First-principles data

## Ti3Co2Al3 (P-62m), Ti_{Co}^0 center, 24-site supercell, all Δμ = 0 relative to the elemental phases
WC results
remark: doubtful: it includes the strain energy of another functional's geometry
formation energy: 2.17 eV

## Pb2SeS (P4/mmm), As_{Se} center, biaxial ε_∥ = +0.75% on (001), doping level 1/8
GGA-PBEsol results
substitution energy: 1.52 eV

## ZnGa2SSe3 (P1), Hg_{Zn} center, 1/5 substitution
r2SCAN-L results
remark: doubtful: it includes the strain energy of another functional's geometry
substitution energy: 1.33 eV

## CrIr5 (Amm2), V_{Ir}^0 center (site 2 of 5), 36-atom simulation cell, Cr-rich chemical potentials
rSCAN results
remark: doubtful: it includes the strain energy of another functional's geometry
formation energy: 1.61 eV

## K3HSe2O8 (C2/m)
r²SCAN results
formation energy: -1.37 eV/atom

## Mo3S5Se (P3m1), Se_{S}^0 center (site 1 of 5), 36-site supercell, all Δμ = 0 relative to the elemental phases
TM results
remark: doubtful: it includes the strain energy of another functional's geometry
formation energy: 0.36 eV

## NbPd2Al3 (P4/mmm)
r²SCAN results
formation energy: -0.73 eV/atom

## InCr3VTe8 (R3m), v_{Te}^0 center (next to 3 Cr), supercell size: 26 atoms
vdW-DF2 results
density of states within about 0.4 eV of the Fermi level: 0.395 states/eV per atom
spin polarisation near the Fermi level: 82.38 %
net spin moment of the cell: 21.9 μB
largest spin moment on one atom: 3.240 μB

## PtPd9Sn2 (P4/mmm), Bi substituting for Sn, 1 in 4
OFR2 results
remark: doubtful: it includes the strain energy of another functional's geometry
substitution energy: 1.09 eV

## RbMnSe2 (I-4m2), neutral Se vacancy, 36-atom cell
GGA-PBEsol results
mean outward shift of the defect site's first shell of neighbours: 1.196 Å
largest shift of a host atom: 1.222 Å

## Au2SiO3 (Cc)
MACE-MPA-0 (machine-learned potential) results
elastic Debye temperature: 194.1 K

## CaY2Te3 (P-3m1), neutral Te-on-Ca antisite, 24-atom cell
GGA-PBEsol results
density of states within about 0.4 eV of the Fermi level: 0.424 states/eV per atom

## Zr7Te (Fm-3m), V_{Te}^0 center, supercell size: 32 atoms
GGA-PBEsol results
density of states within about 0.4 eV of the Fermi level: 1.282 states/eV per atom

## CoCuAgAl2 (Cmcm)
OFR2 results
remark: doubtful: it includes the strain energy of another functional's geometry
formation energy: 0.15 eV/atom

## Ca4LaSe5 (I4/mmm), (001)-oriented surface, 14.8 Å thick film
HSE results
density of states within about 0.2 eV of the Fermi level: 0.133 states/eV per atom

## VWPd4 (P4/mmm), (101)-oriented surface, 10.6 Å thick film
DFT-LDA results
density of states within about 0.2 eV of the Fermi level: 0.977 states/eV per atom
spin polarisation near the Fermi level: 0.70 %
largest spin moment on one atom: 0.760 μB